Simulation summary

Compound  Symmetry  Case  Theory  Remark  Formation energy [eV]
Pb<sub>4</sub>SnS<sub>4</sub>Se  Cm  neutral vacancy on the sulfur sublattice (site 1 of 4), 30-atom supercell, referenced to the pure elements  DFT (LDA)  doubtful: it includes the strain energy of another functional's geometry  2.51
Mg2MnNi3  P63/mmc  neutral Mn-on-Ni antisite, 36-atom cell, from the pure elements  DFT-PBEsol  doubtful  0.58
ordered PbS<sub>0.5</sub>Te<sub>0.5</sub>  P-1  neutral vacancy on the sulfur sublattice, 32-atom supercell, referenced to the pure elements  DFT-PBEsol  doubtful  2.00
Rh<sub>3</sub>CoGa<sub>4</sub>  P4/mmm  neutral vacancy on the cobalt sublattice, 32-atom supercell, referenced to the pure elements  MACE-MPA-0 (machine-learned potential)  -  0.30
LaAu9Zn3  P-1  neutral Zn vacancy (6-fold site), 26-atom cell, from the pure elements  DFT-PBEsol  -  0.95
K<sub>2</sub>FeGeTe<sub>4</sub>  I-42m  neutral vacancy on the iron sublattice, 32-atom supercell, referenced to the pure elements  MS0  doubtful: it includes the strain energy of another functional's geometry  0.90
TaMnCo<sub>2</sub>  Fm-3m  neutral vacancy on the manganese sublattice, 32-atom supercell, referenced to the pure elements  r²SCAN+rVV10  -  3.59
InGa<sub>5</sub>PAs<sub>5</sub>  Pm  neutral vacancy on the gallium sublattice (site 3 of 5), 24-atom supercell, referenced to the pure elements  DFT-PBEsol  doubtful  3.25
Ti<sub>6</sub>NbMoC<sub>4</sub>  R3m  neutral vacancy on the titanium sublattice (site 1 of 2), 24-atom supercell, referenced to the pure elements  DFT-PBEsol  -  4.39
V<sub>6</sub>MnIn  Pm-3  neutral vanadium-on-manganese antisite defect, 32-atom supercell, referenced to the pure elements  DFT-PBEsol  -  0.42
SrPtAl2  R-3m  neutral Pt-on-Al antisite, 32-atom cell, from the pure elements  DFT-HSE06  doubtful: it includes the strain energy of another functional's geometry  -0.63
Cd<sub>5</sub>HgS<sub>4</sub>Se<sub>2</sub>  P3m1  neutral vacancy on the cadmium sublattice (site 4 of 5), 36-atom supercell, referenced to the pure elements  DFT (LDA)  doubtful: it includes the strain energy of another functional's geometry  4.07
Ca<sub>2</sub>Pt<sub>3</sub>PdGe<sub>4</sub>  P-4m2  neutral palladium-on-platinum antisite defect (4-fold site), 30-atom supercell, referenced to the pure elements  DFT-r2SCAN  -  0.26
Ba<sub>2</sub>Pd<sub>4</sub>AuGe<sub>3</sub>  P-4m2  neutral palladium-on-germanium antisite defect (4-fold site), 30-atom supercell, referenced to the pure elements  N12  doubtful: it includes the strain energy of another functional's geometry  0.12
In<sub>5</sub>Ga<sub>2</sub>As<sub>7</sub>  R3m  neutral vacancy on the arsenic sublattice (site 3 of 7), 42-atom supercell, referenced to the pure elements  DFT-PBEsol  doubtful: it relaxed to a cell whose proportions differ from the given one's by over 8%  2.18
Hf<sub>2</sub>WSi<sub>3</sub>C<sub>6</sub>  P3m1  neutral vacancy on the carbon sublattice (site 3 of 6), 36-atom supercell, referenced to the pure elements  DFT-HSE06  doubtful: it includes the strain energy of another functional's geometry  1.86